Simulation summary

[HSE06 on r2SCAN+rVV10 geometries] layered hexagonal AlN alloyed with In and La (12.5% and 12.5% of the cation sublattice, respectively), flat layers imposed, zero pressure, one Al₃₆In₆La₆N₄₈ SQS (remark: not checked against measurements): highest occupied level relative to that of the wurtzite phase, aligned at the anions = 0.80 eV, ΔCBM vs. wurtzite, anion alignment = 0.10 eV
[HSE06 on r2SCAN+rVV10 geometries] zinc blende AlN co-doped with 4.17% B and 4.17% Gd on the cation sites, zero pressure, one Al₄₄B₂Gd₂N₄₈ SQS (remark: not checked against measurements; 4f levels left out): highest occupied level relative to that of the wurtzite phase, aligned at the anions = 0.13 eV, ΔCBM vs. wurtzite, anion alignment = -1.03 eV
[HSE06 on r2SCAN+rVV10 geometries] neodymium-doped zinc blende AlN, 4.17 at.% on the cation sublattice, zero pressure, one Al₄₆Nd₂N₄₈ SQS (remark: not checked against measurements; 4f levels left out): highest occupied level relative to that of the wurtzite phase, aligned at the anions = 0.04 eV, ΔCBM vs. wurtzite, anion alignment = -0.89 eV
[HSE06 on r2SCAN+rVV10 geometries] zinc blende ZnO with Na on 16.7% of the cation sites and Ga on 16.7% of the cation sites, stress-free, one quasi-random Zn32Na8Ga8O48 cell (remark: not checked against measurements): highest occupied level relative to that of the wurtzite phase, aligned at the anions = -0.43 eV, ΔCBM vs. wurtzite, anion alignment = 0.01 eV